DFT results

r2SCAN+D3(BJ) gives Si substituting for As in AsP (P21/m) (1 in 16) (remark: doubtful: it includes the strain energy of another functional's geometry) a substitutional energy of 0.42 eV.